ωB97M-V/SMD//B3LYP-D4 predicts that the second transition state in the aqueous cleavage of the Si-F bond of Si(SiH3)3-F (a cluster model of silicon after a halogen's etch) by OH⁻ (3 further explicit waters, etchant at 1 mol/L, associative path; at this point: Si-F breaks) has a Wiberg bond order between the central Si and the leaving F of 0.18, an IAO atomic charge at the Si centre of 0.62 e and an IAO partial charge of the leaving fluorine atom of -0.70 e.
r2SCAN+rVV10 on rescaled rev-vdW-DF2 geometries predicts that oxygen replacing one molybdenum atom 2.3 Å below the tetragonal MoSi₂(110) surface terminated by molybdenum and silicon (oxygen relaxes away from the ideal site) (remark: the same calculation in rev-vdW-DF2 missed its lab check on pure metals) has a substitution energy of O for Mo (O referenced to gas-phase H₂O minus H₂, Mo to solid Mo) of 3.81 eV and a seg. energy (ref. like site at depth 4.6 Å, negative favors this site) of -0.32 eV.
r2SCAN+rVV10 predicts that Hf₀.₅Zr₀.₅O₂ with the monoclinic P21/c structure and dual cation substitution by Ga (6.25%) and Ta (6.25%) (fully relaxed Hf₁₄Zr₁₄Ga₂Ta₂O₆₄ supercell, one special quasi-random structure) has an effective coordination of Ta atoms of 6.6, a mean bond length at Ta sites of 2.039 angstrom, an effective coordination of O atoms of 3.4 and a mean bond length at O sites of 2.116 angstrom.
PBEsol predicts that t-Hf₀.₅Zr₀.₅O₂:Ba (P42/nmc) with 3.12% Ba on the cation sublattice and 1.56% charge-compensating V_O on the O sublattice (Zr₁₆Hf₁₅BaO₆₃ SQS supercell, one configuration, matched to the polar phase's (111) plane at -3% biaxial strain, own lowest-energy orientation) (remark: not checked against measurements; the tetragonal cell is distorted, and is tetragonal only on average) has an ε∞ (mean) of 5.14.